{"formula": "beta-AuSe", "sg": "C2/m, monoclinic", "xc": "r2SCAN+rVV10", "ε_1 at 633 nm": 7.6, "ε″(633 nm)": 21}
{"formula": "CaMgIr4", "sg": "F-43m, cubic", "xc": "DFT-r2SCAN", "ε_1 at 633 nm": -16, "ε″(633 nm)": 41}
{"formula": "Pd8Al2Ge", "sg": "Immm, orthorhombic", "xc": "DFT-r2SCAN", "ε_1 at 633 nm": -7.7, "ε″(633 nm)": 20}
{"formula": "Fe2Co3Ge", "sg": "P-3m1, trigonal", "xc": "DFT-r2SCAN", "ε_1 at 633 nm": -4.5, "ε″(633 nm)": 22}
{"formula": "V5W7", "sg": "C2/m, monoclinic", "xc": "DFT-r2SCAN", "ε_1 at 633 nm": -0.80, "ε″(633 nm)": 25}
{"formula": "La5Rh2Pd2", "sg": "Cmce, orthorhombic", "xc": "DFT-r2SCAN", "ε_1 at 633 nm": -1.7, "ε″(633 nm)": 18}
{"formula": "RhZn", "sg": "C2/m", "xc": "DFT-r2SCAN", "ε_1 at 633 nm": -5.8, "ε″(633 nm)": 28}
{"formula": "CrAl2", "sg": "Cmcm", "xc": "DFT-r2SCAN", "ε_1 at 633 nm": 7.3, "ε″(633 nm)": 23}
{"formula": "YPdGe3", "sg": "Cmmm, orthorhombic", "xc": "DFT-r2SCAN", "ε_1 at 633 nm": 1.1, "ε″(633 nm)": 19}
{"formula": "Ba2MgPt4Sn3", "sg": "P-4m2, tetragonal", "xc": "DFT-r2SCAN", "ε_1 at 633 nm": -4.9, "ε″(633 nm)": 14}
{"formula": "Sc6IrSn2", "sg": "P-62m, hexagonal", "xc": "DFT-r2SCAN", "ε_1 at 633 nm": 3.6, "ε″(633 nm)": 11}
{"formula": "CaPdPb", "sg": "P-62m", "xc": "DFT-r2SCAN", "ε_1 at 633 nm": 2.5, "ε″(633 nm)": 24}